Computed values

Calculations on GaBO₂Te (C2, monoclinic) with DFT-r2SCAN yield a density-of-states mass of the electrons of 1.07 mₑ, an electron mass in the lightest direction of 0.14 mₑ, an electrons' distance to the next band at their edge of 0.27 eV, a density-of-states mass of the holes of 0.79 mₑ, a hole mass in the lightest direction of 0.18 mₑ and a hole mass in the heaviest direction of 11.76 mₑ.
With r²SCAN+rVV10, we obtain for sulvanite-type Cu₃TaSe₄ a net magnetic moment of 0.0 μB/atom.
Calculations on YPdIn (P6̄2m, hexagonal) with anisotropic Eliashberg theory in r²SCAN yield a superconducting temperature by anisotropic Eliashberg theory in r2SCAN of 4.1 K.
With DFT-r2SCAN, we obtain for BeC₄O₄ (I4̄, tetragonal) a formation energy of -1.0 eV/atom.
With DFT-r2SCAN, we obtain for PdAs (P6₃/mmc, hexagonal) a calculated band gap of 0.0 eV.
With DFT-r2SCAN, we obtain for CaSn (Cmcm, orthorhombic) a phonon-limited resistivity at 300 K of 39 μΩ cm.
Calculations on CuAs2 (Pa-3) with DFT-r2SCAN yield a width of the hyperbolic range of photon energy of 0.00 eV, a chroma C* of 4, a lightness L* of 85, a redness a* of 2, a yellowness b* of -4 and a least plasma energy over polarisations of 5.13 eV.
With DFT-PBEsol, we obtain for UZr₂C₃ (Immm, orthorhombic) a phonon-limited resistivity at 300 K of 13 μΩ cm.
Calculations on Tl₄Sn₃Se₅ (P1, triclinic) with r²SCAN+rVV10 yield a net magnetic moment of 0.0 μB/atom.
Calculations on BaHo₂O₄ (Pnma, orthorhombic) with DFT-r2SCAN yield a formation energy of -3.6 eV/atom.
Calculations on MgTi₂Ir₂Sn₂ (I4̄2d, tetragonal) with DFT-r2SCAN yield a calculated Kane energy of the transition across the least direct gap of 0.01 eV.
Calculations on cubic BaF2 (Fm-3m) with r²SCAN, of the electrons alone, at long wavelengths yield a refractive index of 1.507 and a birefringence of 0.000. In the lab, it shows a refractive index of 1.4744 (cubic, single crystal, at 589 nm, 298 K).
With DFT-HSE06, we obtain for Nb₂O₄BrF (Cm, monoclinic) a calculated least direct gap of 2.86 eV.
With DFT-r2SCAN, we obtain for MgNiSn (F4̄3m, cubic) a mean absorption of a small sphere in water from 700 to 1350 nm of 5.1 μm² per μm³ and a mean absorption of a small sphere in water from 400 to 700 nm of 27.3 μm² per μm³.
Calculations on Ca₃BiBr₃ (Pm3̄m, cubic) with DFT-HSE06 yield a calculated least direct gap of 2.40 eV.
With r²SCAN+rVV10, we obtain for N2O5 (C2/c) a density of 2.13 g/cm³, an energy above competing phases of 17 meV/atom and a cohesive energy of 3.60 eV/atom. Experiment gives N2O5 (solid, P63/mmc) a density of 2000 kg/m³ (298 K).
Calculations on WTeO₅ (P2₁, monoclinic) with DFT-r2SCAN yield a density of 6.04 g/cm³, an energy above competing phases of 16 meV/atom and a cohesive energy of 5.25 eV/atom.
Calculations on In(SH)S (R3m, rhombohedral) with DFT-r2SCAN yield a static dielectric constant of 10.
Calculations on trigonal K₂GeF₆ with r²SCAN+rVV10 yield a formation energy of -3.0 eV/atom. As measured, K2GeF6 (P-3m1) has a formation enthalpy of -2603 kJ/mol (298 K).
Calculations on Sr₂Pb₂TeBr₆ (Imm2, orthorhombic) with HSE06+D3 yield a calculated band gap of 3.1 eV.
With DD-r²SCANH with spin-orbit coupling, we obtain for RbSrBiO₃ (P3̄m1, trigonal) a calculated band gap of 5.3 eV.
Calculations on GdCo₂B₂ (I4/mmm, tetragonal) with DFT-r2SCAN yield a bulk modulus of 152 GPa.
With Boltzmann equation in PET-MAD, on a structure that the potential relaxed and DFT didn't, we obtain for La₂NBrCl₂ (Ima2, orthorhombic) (temperature: 300) a mean lattice thermal conductivity at 300 K by the Boltzmann equation in a learned potential of 1.13 W/(m K), a lattice thermal conductivity in its best direction at 300 K by the Boltzmann equation in a learned potential of 2.08 W/(m K), a lattice thermal conductivity in its worst direction at 300 K by the Boltzmann equation in a learned potential of 0.61 W/(m K), a ratio of the best direction's lattice thermal conductivity to the worst's at 300 K by the Boltzmann equation in a learned potential of 3.42, a mean lattice thermal conductivity with one isotope of each element at 300 K by the Boltzmann equation in a learned potential of 1.14 W/(m K) and a mean width of the phonons, as a share of their frequency, at 300 K by the Boltzmann equation in a learned potential of 4.7 %.
With r²SCAN, with a core hole, we obtain for HoCoSi₂ (Cmcm, orthorhombic) a mean Co 2p3/2 binding energy with a core hole of 777.98 eV and a range of the Co 2p3/2 binding energies over the sites of 0.00 eV.